DFT results

| Crystal | Symmetry | System | Functional | Theoretical band gap [eV] |
|---|---|---|---|---|
| Zn$_3$InAlSe$_6$ | R3 | (0001) biaxial strain, ε = +3% | B3LYP | 2.38 |